First-principles data

| Crystal | System | Method | Remark | Result |
|---|---|---|---|---|
| bixbyite In$_{2}$O$_{3}$ | Y-for-In substitution (YIn), In(C2) site, q = +2, without phonon-carrier scattering, n$_{def}$ = 1e20 cm⁻³ | PBEsol (partly with r2SCAN force constants) + T-matrix and Boltzmann transport | the same calculation in r2SCAN missed its lab check on dopants that give free carriers; the defect's scattering is probably a little low | reduction in lattice thermal conductivity at 300 K 16 %; additional thermal resistivity at 300 K 15 m K/kW |
| CHCHCCHCH* fragmentation step giving CHCHCCH* + CH* on an Ir(100) slab | - | r2SCAN+rVV10//rev-vdW-DF2 | the same calculation in rev-vdW-DF2 missed its lab check | activation barrier relative to the adsorbed reactant 1.41 eV |
| charge-compensated Ba-doped tetragonal Hf$_{0.5}$Zr$_{0.5}$O$_{2}$ (P42/nmc) with Ba on 3.12% of cation sites and vacancies on 1.56% of O sites | coherent with the (001) plane of the polar phase at 0% biaxial strain, in its own most stable orientation, one SQS supercell (Zr$_{16}$Hf$_{15}$BaO$_{63}$) | HSE06 on r2SCAN+rVV10 geometries | not checked against measurements; the tetragonal cell is distorted, and is tetragonal only on average | HOMO energy relative to the polar Pca2_1 film, anion-aligned -0.02 eV; conduction-band-minimum shift from the polar Pca21 film's value, anion-aligned 0.16 eV |
| hydroxylated (001) surface of monoclinic ZrO$_{2}$ with 7.5 bridging OH groups per nm² | band of the Zr-O stretch of O bonded to Mo and Zr (one mode per cell) at the reacting site after the step O-H* + MoO2Cl2 → O-MoO2Cl* + HCl, 1.1 nm² surface cell | DFT-PBEsol | such values missed their lab check in r2SCAN+rVV10; the product may have lower forms; less sure, as it couples to atoms that were held | harm. freq. 403 1/cm |
| reaction Ni(acac)2(g) + 2 SiH2Cl2(g) → NiSi(s) + 2 Hacac(g) + SiCl2(g) + 2 HCl(g) | Hacac: acetylacetone (enol), acac: acetylacetonate | rev-vdW-DF2 | this method missed its lab check, putting depositions too far uphill | reaction energy from total electronic energies 1.22 eV; ΔG$_{rxn}$ (200 °C, each gas at 1 bar) -0.26 eV; ΔG$_{rxn}$ (300 °C, each gas at 1 bar) -0.56 eV; ΔG$_{rxn}$ (400 °C, each gas at 1 bar) -0.86 eV |
| α-cristobalite SiO$_{2}$(101) surface with 4.9 single silanol groups per nm² | band of the Si-O stretch of O bonded to Si and Sn (mixed with the Sn-O stretch of O bonded to Si and Sn; one mode per cell) at the reacting site after the step O-SiMe3* + Sn(NMe2)4 → O-Sn(NMe2)3* + SiMe3(NMe2) (earlier: SiMe3(NMe2) binds at O-H and loses NMe2 as HNMe2), 1.6 nm² surface cell | DFT-PBEsol | the product may have lower forms | d$_{avg}$ of the bonds involved in the stretching mode 1.611 angstrom |
| second transition state in the aqueous oxidation of the Si-H bond of Si(OSiH3)3-H (a cluster model of silicon's native oxide) by H2SO5 | 3 further explicit waters, etchant at 1 mol/L, its parts already together, multistep oxidation; at this point: H-O forms, Si-H breaks, O-O breaks and 2 H transfers | ωB97M-V/SMD//B3LYP-D4 | - | Wiberg bond order (WBO) of the silicon–hydrogen bond to the leaving group 0.60; central Si atomic charge (IAO) 1.66 e; intrinsic atomic orbital (IAO) charge of the departing hydrogen -0.20 e |
| polar orthorhombic (Pca21) HfO2 with Gd on 6.25% of the cation sites and compensating vacancies on 1.56% of the O sites | (111) film at +3% biaxial strain, one quasi-random Hf30Gd2O63 cell, lowest unconstrained path found for polarization reversal in 32 formula units | DFT (LDA) | not checked against measurements | energy barrier for polarization reversal 20.6 meV per formula unit |
| SiH$_{3}$SiH$_{2}$ adsorbed on the Si-terminated NbSi$_{2}$(10$\bar{1}$2) surface pre-covered by 6.5 Br nm⁻² | supercell area of 1.53 nm² | r2SCAN+rVV10//rev-vdW-DF2 | the same calculation in rev-vdW-DF2 missed its lab check on clean surfaces; the surface itself rearranges; the layer rearranges into a higher form than its reference, and a lower one may exist; an adsorbed state may be short-lived; the clean surface was searched harder than the layer | change in adsorption energy relative to the clean surface (positive = weaker binding) 1.13 eV |
| Zn_5 on F-terminated TiN(111), F filling every site of the next N layer | lowest-energy structure found, unreacted with the surface | DFT-PBEsol | the same calculation in r2SCAN+rVV10 missed its lab check; a larger cell may hold a lower, longer shape; an idealized termination | cluster binding energy per atom vs. separated adatoms on the surface (positive = bound) 0.37 eV; energy to remove one atom from the cluster as an isolated adatom 0.33 eV; E$_{form}$ per atom (vs. bulk metal) 1.19 eV; cohesive energy per atom of the adsorbed cluster, including its bonding to the surface, vs. free atoms (positive = bound) 0.39 eV; fragmentation energy into adsorbed clusters of 3 and 2 atoms 1.16 eV |
| the reaction MoO2Br2* → MoOBr2* + O* on Si-terminated Mo3Si(110) precovered with 7.4 Br per nm² | 1.35 nm² cell | harmonic transition-state theory on optB88-vdW//rev-vdW-DF2 | the same calculation in rev-vdW-DF2 missed its lab check on clean surfaces' barriers; the layer rearranges into a higher form than its reference, and a lower one may exist; no saddle, and the path may rise further; may be too fast, as any rise to the separated fragments isn't counted | log10 of the forward rate constant in s⁻¹ at 200 °C 1.2; log10 of the forward rate constant in s⁻¹ at 300 °C 2.8; log10 of the forward rate constant in s⁻¹ at 400 °C 3.9 |
| H-passivated Si(111) (one H per top-layer Si) after substitution of I for H at 7.8 nm⁻² | recoil ejection of SiI from the surface, kick along the outward normal to the group SiI as a whole, which has 3 Si-Si bonds to the surface and whose Si lies 2.45 Å below the highest atom, 1.15 nm² cell at 0 K, one trajectory after a recoil of 29.07 eV, the departing fragment being the kicked atoms with any ligands that hung on them, less any that have broken away | r2SCAN molecular dynamics | - | vertical rise of the escaping fragment at 8.79 fs 0.53 angstrom; vertical rise of the escaping fragment at 17.8 fs 1.05 angstrom; vertical rise of the escaping fragment at 26.89 fs 1.56 angstrom; vertical rise of the escaping fragment at 36.05 fs 2.06 angstrom; vertical rise of the escaping fragment at 45.33 fs 2.56 angstrom; vertical rise of the escaping fragment at 54.75 fs 3.05 angstrom |
| reaction Zr(CH3)2Cp2* → Zr(CH3)2(Cp)* + (Cp)* on Si-terminated ZrSi2(021) (axes c < a < b) | - | optB88-vdW//rev-vdW-DF2 | the same calculation in rev-vdW-DF2 missed its lab check; the path may rise further; only an estimate, as no saddle converged | activation barrier relative to the adsorbed reactant 2.23 eV; E$_{a}$,app (from the gas-phase reactant) 0.96 eV |
| hydroxylated anatase TiO$_{2}$ (001) facet with 4.7 singly coordinated OH groups per nm² | surface Ti atom (bonded to 5 O, and to Cl of the adsorbate; 1.6 Å below the adsorbate-free surface's top heavy atom) beside intact adsorbed MoO2Cl2, at a coverage of 0.78/nm² | PBEsol ΔSCF on r2SCAN+rVV10 geometries | its lab check passed, but had no case like this; the real surface's full reconstruction is left out; less sure for a transition metal in a compound | Ti 2p3/2 binding energy shift relative to the substrate peak -0.06 eV |
| the reaction H2O2* → 2 OH* on Rh(111) precovered with 9.9 CO per nm² | 1.01 nm² cell | harmonic transition-state theory on r2SCAN+rVV10//rev-vdW-DF2 | the same calculation in rev-vdW-DF2 missed its lab check on clean surfaces' barriers; the slab's lower magnetic state isn't used | log10 of the forward rate constant in s⁻¹ at 200 °C 11.4; log10 of the forward rate constant in s⁻¹ at 300 °C 11.5; log10 of the forward rate constant in s⁻¹ at 400 °C 11.7; log10 k$_{b}$ (s⁻¹ per site, unit coverages) at 300 °C -11.7 |
| aqueous cleavage of the Si-O bond of Si(OH)3-OB(OH)2 (a cluster model of borosilicate glass) by F⁻ with NH4⁺ | 3 extra explicit H2O, [preassociated etchant] = 1 M, associative mechanism | PBE0-D3(BJ)/SMD//B3LYP-D4 | this method missed its lab check | free energy of activation ΔG$_{act}$ (25 °C, max. rise from reactants or any prior minimum) 50.7 kJ/mol; log10 of the reaction rate per bond in 1/s from the Eyring equation at 25 °C with the preassociated etchant complex at 1 M 3.9 |
| amorphous indium zinc oxide with an atomic In:Zn ratio of 5:1 | mean spectrum of 8 random O atoms, pristine structure from quench run 5, 1 eV line broadening, absolute energy scale set by the measured peak of ZnO | r2SCAN with a full core hole | such values missed their lab check; a learned potential made the glass | rising-edge energy at 0.25 Mb in the O K-edge absorption spectrum 531.40 eV; O K-edge absorption centroid position in the 528–548 eV window 538.34 eV; O K-edge XAS peak position (1st of 2 peaks) 533.5 eV; energy of the 2nd of 2 peaks in the O K-edge XANES 538.2 eV |
| bare, unpassivated (001) surface of the monoclinic polymorph of HfO$_{2}$ | C atom (bonded to O and Co, and to O of the surface; one of 2 alike) of intact adsorbed CoCp(CO)2, at a coverage of 0.95/nm² | r2SCAN on r2SCAN+rVV10 geometries | the surface is metastable, as it has a lower form; a bond of the surface opens | ground-state Bader charge of C 1.19 e; highest minus lowest initial-state C 1s core-level shift (CLS) among like atoms 0.11 eV |
| OH/H-terminated AlN(10$\bar{1}$0) surface, with one OH atop every topmost Al and one H atop every topmost N | recoil ejection of Al from the surface, single recoil event of 24.74 eV, Al knocked outward at 0° to the surface normal, starting 3.09 Å below the highest atom, 4 Al-N bonds to the substrate, 0.93 nm² supercell at 0 K | r2SCAN molecular dynamics | - | normal kinetic energy of the Al atom at 4.11 fs 22.59 eV; normal kinetic energy of the Al atom at 8.5 fs 19.47 eV; normal kinetic energy of the Al atom at 12.38 fs 17.38 eV; normal kinetic energy of the Al atom at 17.34 fs 14.65 eV; normal kinetic energy of the Al atom at 22.76 fs 11.90 eV; normal kinetic energy of the Al atom at 27.68 fs 9.91 eV |
| H-passivated diamond(111) surface, with every outermost C atom capped by one H | ordered monolayer of the alkene C12H7F17 (C-H* + R-CH=CH2 → C-CH2CH2R*, R = 1H,1H,2H,2H-perfluorodecyl), molecular coverage 3.65 nm⁻², 2 per periodic cell | rev-vdW-DF2 | - | number of gauche dihedrals in the tail chains 0 per cell; mean molecule–substrate bond count 1 per molecule; mean bond length from the molecule's C to the surface's C 1.59 Å |
| Be-doped 3C-SiC (F-43m) with 3.12% of the C sites substituted (1.5×10²¹ cm⁻³) | neutral impurities periodically arranged on sites of -42m symmetry, undoped crystal's r2SCAN cell dimensions, no spin-orbit interaction | HSE06 on r2SCAN geometries | not checked against measurements; another form is close in energy, and other methods may prefer it | doping-induced shift of the lowest level of the split conduction band edge (minority spin) 0.076 eV; weight of the conduction band minimum (CBM) state in its lowest split level, minority spin 33 %; energy of the second-lowest minority-spin CBM-derived level relative to the undoped CBM 0.148 eV; CBM spectral weight in the second lowest of its split levels (minority spin) 63 % |
| single W adatom on the Ru(0001) surface alloy with 25 at.% Pd in the outermost layer | - | r2SCAN+rVV10 | the added element's arrangement is assumed | nearest-neighbor Ru distance at the saddle point of the minimum-barrier hop 2.17 angstrom; perpendicular height at the transition state for the most favourable hop, referenced to the clean surface's highest atom 1.57 angstrom; q$_{Bader}$ at the saddle point of the easiest hop 0.55 e; adatom spin moment magnitude (Hirshfeld) at the lowest-barrier hopping saddle point 0.00 μ_B |
| interstitial H near the SiO$_{2}$/4H-SiC interfaces on both polar faces (model 3) | 1.7 Å into the 4H-SiC from interface 1, the Si face, (0001), of 4H-SiC against SiO2, bonded to 1 C at charge +1, bonded to 3 Si at charge -1 | TASK | one site in one model; the same calculation in HSE06 missed its lab check | U_eff (q = 0) -1.02 eV |
| amorphous In-Ga-Zn-O (In:Ga:Zn = 2:3:1) | O atom (bonded to 2 In and 2 Ga; to 1 In and 2 Ga without the defect; 3.42 Å from the defect) at an O vacancy (charge +2; the missing O was bonded to 1 In and 2 Ga; nearest metals Ga at 2.0 Å, In at 2.0 Å, Ga at 3.0 Å, Ga at 3.1 Å and Ga at 3.5 Å) | DFT-r2SCAN | such values missed their lab check; a learned potential made the glass | ¹⁷O quadrupole coupling constant (C_Q) -1.82 MHz; quadrupolar asymmetry 0.83 |